According to r2SCAN + a Boltzmann size-effect model, Ta (Im-3m) ((111) top surface, current in that plane and perpendicular to [10-1], single crystal with fully diffuse surfaces) (remark: not checked against measurements) has a square-wire resistivity at 295 K and 5 nm linewidth of 22.1 micro-ohm cm, a square-wire resistivity at 295 K and 10 nm linewidth of 17.8 micro-ohm cm and a square-wire resistivity at 295 K and 20 nm linewidth of 15.8 micro-ohm cm.
According to r2SCAN + a Boltzmann size-effect model, body-centered cubic Li ((111)-oriented single crystal, current direction [10-1], completely diffuse boundary scattering at the surfaces) (remark: not checked against measurements) has a square-wire resistivity at 295 K and 5 nm linewidth of 33.1 micro-ohm cm, a square-wire resistivity at 295 K and 10 nm linewidth of 21.7 micro-ohm cm and a square-wire resistivity at 295 K and 20 nm linewidth of 15.8 micro-ohm cm.
At the r2SCAN + a Boltzmann size-effect model level, PdAl (P213) ((111) top surface, current along [10-1], single crystal with fully diffuse surfaces) (remark: not checked against measurements; its bulk resistivity comes from a calculation that missed its lab check; leaves out conduction by topological surface states) shows a square-wire resistivity at 295 K and 5 nm linewidth of 52.1 micro-ohm cm, a square-wire resistivity at 295 K and 10 nm linewidth of 32.6 micro-ohm cm and a square-wire resistivity at 295 K and 20 nm linewidth of 22.6 micro-ohm cm.
According to r2SCAN + a Boltzmann size-effect model, Al2Zn2Ca (I4/mmm) ((001)-oriented single crystal, current direction [100], completely diffuse boundary scattering at the surfaces) (remark: not checked against measurements; its bulk resistivity comes from a calculation that missed its lab check) has a square-wire resistivity at 295 K and 5 nm linewidth of 28.8 micro-ohm cm, a square-wire resistivity at 295 K and 10 nm linewidth of 18.2 micro-ohm cm and a square-wire resistivity at 295 K and 20 nm linewidth of 12.8 micro-ohm cm.